Computed values

With r2SCAN, we obtain for Co4HfNbSi4 (cobalt hafnium niobium silicide) (Cmmm) (uniaxial [100] strain of +0.8%) a first-shell Si bond distance (max.) of 2.326 Å and a mean transverse normal strain of -0.174 %.
With r2SCAN, we obtain for coesite (silicon(IV) oxide) (under biaxial strain of +1% in the (010) plane) a first-shell Si bond distance (max.) of 1.624 Å and a strain along the (010) plane normal of -0.476 %.